At the ωB97M-V//ωB97X-D3(BJ) level, the gas-phase dissociation SiCl3(acac)⁺ (in loosely held pieces) → SiCl3 + acac⁺ (rearranged) (acac: acetylacetonato) (remark: not checked against measurements) shows a dissociation energy at 0 K of 3.71 eV.
At the ωB97M-V//ωB97X-D3(BJ) level, the gas-phase dissociation AcOtBu⁻ (in loosely held pieces) → OtBu⁻ + CH3CO (parent molecule: tert-butyl acetate) (remark: not checked against measurements; the ion is at best metastable) shows a dissociation energy at 0 K of 2.20 eV.